r2SCAN meta-GGA gives La2Co2In (Pbam) a N_5d(EF) of La in states/(eV·La atom) of 0.55, a N_4f(EF) of La in states/(eV·La atom) of 0.084, a N_3d(EF) of Co in states/(eV·Co atom) of 0.59, a N_5s(EF) of In in states/(eV·In atom) of 0.024 and a N_5p(EF) of In in states/(eV·In atom) of 0.59.
r2SCAN meta-GGA gives Mg2Ni3Rh (P63/mmc) a density of states at the Fermi level of 0.50 per eV per atom.
r2SCAN+rVV10 shifted to the HSE06 gap gives Rb3Tl2Cl3F2 (I4/mmm) a direct absorption edge (α = 1 μm⁻¹) of 5.05 eV, a calculated optical absorption onset relative to Eg of 0.23 eV, a direct absorption edge (α = 10 μm⁻¹) of 5.07 eV, an α at 589 nm (direct transitions only) of 0.00 per μm and an ideal solar conversion efficiency of a 0.5 micron thick PV cell without phonon-assisted absorption of 0.0 %.
r2SCAN meta-GGA predicts that TmOsB4 (Pbam) has a single-crystal elastic constant C44 of 173 GPa, a single-crystal elastic constant C55 of 186 GPa and a single-crystal elastic constant C66 of 236 GPa.
r2SCAN meta-GGA gives Sc3RuRh2Ga3 (P-62m) a single-crystal elastic constant C11 of 191 GPa, a single-crystal elastic constant C12 of 132 GPa, a single-crystal elastic constant C13 of 118 GPa, a single-crystal elastic constant C33 of 121 GPa and a single-crystal elastic constant C44 of 52.2 GPa.
r2SCAN meta-GGA predicts that Zn2As2O7 (C2/c) has an average Bader volume of Zn of 9.6 Å³, an average Bader volume of As of 7.5 Å³ and an average Bader volume of O of 14.3 Å³.
r2SCAN + spin-orbit coupling gives ZnMo2O7 (P2_1) a r²SCAN bandgap including SOC of 3.72 eV.
r2SCAN meta-GGA gives Y3CoPd (P21/m) a single-crystal elastic constant C11 of 85.7 GPa, a single-crystal elastic constant C12 of 59.2 GPa, a single-crystal elastic constant C13 of 51.3 GPa, a single-crystal elastic constant C22 of 102 GPa, a single-crystal elastic constant C23 of 46.5 GPa and a single-crystal elastic constant C33 of 56.2 GPa.
r2SCAN meta-GGA predicts that Cu6AuAl2 (P-1) has an unscreened intraband plasma energy of 7.81 eV, a minimum Drude plasma frequency over polarization directions of 7.51 eV, an energy of the lowest plasmon mode of 15.98 eV, a plasmonic figure of merit −ε′/ε″ at 633 nm of 2.6, a solar absorptance at zero transmittance of 22 % and a visible transmittance T_vis at a film thickness of 10 nm of 49 %.
r2SCAN meta-GGA predicts that Y5Ni6 (Cmmm) has a density of states at the Fermi level of 0.71 per eV per atom.
r2SCAN meta-GGA gives Na3NpO4 (Fmmm) an energy separation to the next valence band of the same spin of 0.18 eV.
r2SCAN+U gives KLiUBr6 (P-31c) an abs(m_spin) on U (SOC) of 1.85 Bohr magnetons and a total spin magnetic moment with spin-orbit coupling of 1.90 μB per formula unit.